[HSE06] RhPdCuAl (F-43m), neutral copper-on-rhodium antisite, 32 atoms per supercell, pure elements as reference (remark: doubtful: it includes the strain energy of another functional's geometry): formation energy = 0.9 eV
[MACE-MPA-0 (machine-learned potential)] Zn7SSe6 (Imm2), neutral zinc vacancy (site 2 of 4), 28 atoms per supercell, pure elements as reference: formation energy = 2.8 eV
[AM05] La2Ni3Zn5 (P-4m2), neutral nickel self-interstitial, 30 atoms per supercell, pure elements as reference (remark: doubtful: it includes the strain energy of another functional's geometry): formation energy = 0.0 eV
[MS-PBEl] La6As2SeS3 (C2/m), neutral sulfur vacancy (site 1 of 2), 36 atoms per supercell, pure elements as reference (remark: doubtful: it includes the strain energy of another functional's geometry): formation energy = 4.8 eV
[MS1] SiC (Amm2), neutral C vacancy (next to 4 Si), 48-atom cell, C-rich (remark: doubtful: it includes the strain energy of another functional's geometry): formation energy = 1.8 eV
[r²SCAN] Fe6CoPtNi4 (Cm), neutral Fe vacancy (site 3 of 6), 36-atom cell, from the pure elements: formation energy = 1.7 eV
[r²SCAN] CuAl5 (P-6m2), neutral Al vacancy (site 2 of 3), 24-atom cell, Cu-rich: formation energy = 0.5 eV
[r2SCAN+rVV10] TlMnAlF6 (P312), neutral hydrogen interstitial, 27 atoms per supercell, pure elements as reference: formation energy = 1.6 eV
[r²SCAN] K2FeCuC6N6 (P-1), neutral potassium vacancy, 32 atoms per supercell, pure elements as reference (remark: doubtful: it includes the strain energy of another functional's geometry): formation energy = 4.4 eV
[HSE06] In6Al2N5P3 (Cm), neutral nitrogen self-interstitial, 32 atoms per supercell, pure elements as reference (remark: doubtful: it includes the strain energy of another functional's geometry): formation energy = 2.8 eV
[r2SCAN+rVV10] Ti2FeRh2CuAl2 (P-4m2), neutral Ti-on-Rh antisite (site 1 of 2), 32-atom cell, from the pure elements (remark: doubtful: it includes the strain energy of another functional's geometry): formation energy = 2.3 eV
[HSE06] AlB3N4 (P-43m), neutral nitrogen self-interstitial, 32 atoms per supercell, pure elements as reference: formation energy = 5.6 eV
[SevenNet-0 (machine-learned potential)] Ir3RhAl6 (P3m1), neutral aluminum vacancy (site 1 of 6), 30 atoms per supercell, pure elements as reference: formation energy = 2.6 eV
[HSE06] In2HgTe2 (P-1), neutral tellurium vacancy (6-fold site), 30 atoms per supercell, pure elements as reference (remark: doubtful: it includes the strain energy of another functional's geometry): formation energy = 1.3 eV
[r2SCAN+rVV10] Ba2Sr7 (P-3m1), neutral barium vacancy, 36-atom host supercell, Ba-rich regime (remark: doubtful: it includes the strain energy of another functional's geometry): formation energy = 1.0 eV
[r2SCAN+SOC] WMoGe2Si2 (Amm2), neutral molybdenum vacancy, 36 atoms per supercell, pure elements as reference (remark: doubtful: it includes the strain energy of another functional's geometry): formation energy = 2.9 eV
[r2SCAN+rVV10] TaW3S5Te3 (Pm), neutral tellurium vacancy (site 1 of 3), 24 atoms per supercell, pure elements as reference: formation energy = 2.5 eV
[PBEsol] Sc2FeS4 (I41/amd), neutral Sc vacancy, 28-atom cell, from the pure elements: formation energy = 5.8 eV
[MACE-MPA-0 (machine-learned potential)] SnZrO3 (R-3), neutral Zr interstitial, 40-atom cell, from the pure elements (remark: doubtful: it includes the strain energy of another functional's geometry): formation energy = -1.2 eV
[HSE06] Ni6AuCu2Sn3 (I4/mmm), neutral tin-on-copper antisite, 24 atoms per supercell, pure elements as reference (remark: doubtful: it includes the strain energy of another functional's geometry): formation energy = 0.5 eV
[LDA] SnGeSi4 (I-4m2), neutral germanium-on-tin antisite, 30 atoms per supercell, pure elements as reference (remark: doubtful: it includes the strain energy of another functional's geometry): formation energy = -0.2 eV
[PET-OMAD-S (machine-learned potential)] PtAgBi6 (R-3), neutral silver vacancy, 32 atoms per supercell, pure elements as reference: formation energy = 0.3 eV
[HSE06] Pb5CdSe3Te3 (P1), neutral selenium-on-tellurium antisite (next to 1 Cd and 5 Pb), 24 atoms per supercell, pure elements as reference (remark: doubtful: it includes the strain energy of another functional's geometry): formation energy = -0.3 eV
[r²SCAN] Nb2CuAl3 (R-3m), neutral Cu-on-Al antisite, 24-atom cell, from the pure elements: formation energy = 0.9 eV
[r²SCAN] InAlPSb (Pmm2), neutral P-on-In antisite (site 2 of 3), 24-atom cell, from the pure elements: formation energy = 2.2 eV
[r²SCAN] Mg2RhIn3 (Pmma), neutral In vacancy (8-fold site), 24-atom cell, from the pure elements (remark: doubtful): formation energy = 1.9 eV
[HSE06] Hf2NbAl (Cmcm), neutral hydrogen interstitial, 32 atoms per supercell, pure elements as reference (remark: doubtful: it includes the strain energy of another functional's geometry): formation energy = -0.2 eV
[r²SCAN] TiRuCoGe (F-43m), neutral germanium-on-cobalt antisite, 32 atoms per supercell, pure elements as reference: formation energy = 2.4 eV
[AM05] TiWP2 (P-3m1), neutral titanium-on-tungsten antisite, 36 atoms per supercell, pure elements as reference (remark: doubtful: it includes the strain energy of another functional's geometry): formation energy = -1.4 eV
[r2SCAN+D3(BJ)] KYIn2I6 (R3), neutral indium vacancy (site 2 of 2), 30 atoms per supercell, pure elements as reference (remark: doubtful: it includes the strain energy of another functional's geometry): formation energy = 1.1 eV
[HSE06] Sr2H3B5O11 (C2), neutral hydrogen vacancy (1-fold site), 42 atoms per supercell, pure elements as reference: formation energy = 2.9 eV
[r²SCAN] ZrTa4C5 (I4/mmm), neutral zirconium vacancy, 50 atoms per supercell, pure elements as reference: formation energy = 5.6 eV